Simulation summary

Crystal & Symmetry & System & Functional & Remark & Result \\
\hline
α-SnF2 & C2/c & neutral Sn vacancy (3-fold site), 48-atom cell & HSE & - & theoretical widest gap near the Fermi level 3.760 eV; theoretical gap between filled and empty levels 3.760 eV \\
Br6GeTlY & P312 & (11-20) surface, 7.2 Å thin film & mBEEF & - & theoretical band gap 3.97 eV \\
NbCrN & P4/nmm & W substituting for Nb, 1 in 8 & GGA-PBEsol & - & density of states within about 0.4 eV of the Fermi level 0.403 states/eV per atom \\
InLiO6Si2 & C2/c & (001) surface, 5.1 Å thin film & HSE & - & theoretical band gap 2.96 eV \\
Mn2AgSnSe4 & I-42m & - & HSE & - & largest spin moment on one atom 4.348 μB \\
BaIrO6Sr2 & C2/m & - & r²SCAN & - & net moment 0.30 μB/atom \\
Li2SnF6 & P42/mnm & (001) surface, 18.4 Å film & HSE & - & electron affinity 2.62 eV \\
sodium hexachloropalladate(IV) (Na2PdCl6) & - & neutral Na on the Pd site (NaPd) in a sheet, 36-atom supercell & HSE & - & electron affinity 7.94 eV \\
Ba2IrO6 & Fm-3m & (110) surface, 5.7 Å thin film & GGA-PBEsol & - & surface energy 0.38 J/m2 \\
Cr5B2P & Fmmm & - & r²SCAN & - & lattice constant a 7.783 Å; lattice constant b 7.785 Å; lattice constant c 10.27 Å \\
AlCr3Mn2Se8 & R-3m & neutral Al on the Cr site (AlCr), 28-atom supercell & r²SCAN & - & net spin moment of the cell 35 μB; largest spin moment on one atom 4.378 μB \\
OP2S3Sc6 & P-1 & substitutional Sb impurity at the P site (SbP), 1/6 substitution & SOGGA11 & doubtful: the average over energy may be far from the value at the Fermi level itself, and can even change the other way & density of states within about 0.4 eV of the Fermi level 0.421 states/eV per atom \\
HfN3NbTi & P3m1 & (11-20) surface, 6.2 Å thin film & BLYP & - & density of states within about 0.2 eV of the Fermi level 0.513 states/eV per atom \\
lanthanum diarsenide (LaAs2) & P2_1/c & (010) surface, 13.7 Å thin film & HSE & - & theoretical band gap 0.00 eV \\
NbTa7 & I4/mmm & (100) surface, 4.6 Å thin film & GGA-PBEsol & - & work function 4.65 eV \\
BaVAsO6 & P312 & neutral Li interstitial, 27-atom cell & r²SCAN & - & net spin moment of the cell 1 μB; largest spin moment on one atom 0.311 μB \\
AlBaPdSr & R3m & (11-20) surface, 6.6 Å thin film & HSE & doubtful: it includes the strain energy of another functional's geometry & surface energy 0.54 J/m2 \\
TaW3S4Se4 & Imm2 & - & vdW-DF3-opt1 & - & density of states within about 0.4 eV of the Fermi level 0.290 states/eV per atom \\
In3Ir2 & - & film with its surfaces parallel to the (0001) planes, approx. thickness 11 Å, Zn instead of the outermost In & HISS & doubtful & work function 4.18 eV \\
Pt5Cu2Ga & Pbam & Pd substituting for Cu, 1 in 8 & HSE & - & substitution energy 0.30 eV \\
CoH6Rb3 & Fm-3m & (110) surface, 6.0 Å thin film & HSE & - & ionization energy 3.80 eV \\
Ag2Au3In & P-6m2 & (11-20) surface, 5.9 Å thin film & HSE12s & doubtful: the cells may differ in a second way, such as a distortion that only some of them made, so their differences needn't come from the stated change & work function 4.53 eV \\
tungsten monoboride (WB) & C2/c & substitutional In impurity at the W site (InW), 1/14 substitution & GGA-PBEsol & - & density of states within about 0.4 eV of the Fermi level 0.377 states/eV per atom \\
Bi2Fe & I4/mcm & (101) surface, 8.7 Å thin film & HSE12 & - & net moment 0.94 μB/atom \\
Nb2O6Sc & P2_1/c & (001) surface, 5.7 Å thin film & PBEsol+DMFT & - & largest lasting moment of a d shell in the paramagnet 0.166 μB; largest instantaneous moment of a d shell 1.419 μB; mass enhancement of the quasiparticles 1.202 \\
Lu5Ni2Ru4Y & I4/mmm & - & r²SCAN & - & theoretical band gap 0.00 eV \\
MgFe2O4 & P2/m & Ti substituting for Fe, 1 in 8 & r2SCANh & - & theoretical widest gap near the Fermi level 1.406 eV; theoretical gap between filled and empty levels 1.008 eV; net spin moment of the cell 4 μB; largest spin moment on one atom 3.843 μB \\
As2Au3CsRb2 & R-3m & - & HSE & - & shear modulus (Hill average) 8.30 GPa; Young's modulus (Hill average) 21.69 GPa; elastic constant C11 27.56 GPa; elastic constant C12 9.33 GPa; elastic constant C13 15.03 GPa; elastic constant C33 41.50 GPa \\
CdHg2SeTe2 & Cmc2_1 & (100) surface, 13.5 Å thin film & r²SCAN & - & electron affinity 4.43 eV \\
BC3Hf4 & Pm-3m & neutral Hf interstitial (Hf_i), 32-atom cell, chemical potentials of the pure elements & GGA-PBEsol & - & defect formation energy 8.61 eV \\
Ag2CuSbSe4 & I-42m & - & BEEF-vdW & - & density of states within about 0.4 eV of the Fermi level 0.429 states/eV per atom \\
CdMgSSe & Pm & - & GGA-PBEsol & - & mean electron mass 0.16 m_e \\